compound & system & functional & computed smallest valence-to-conduction band gap at the same k-point [eV] \\
\hline
ScSbSe2Te & two-dimensional crystal & HSE06+D3(BJ) & 1.044 \\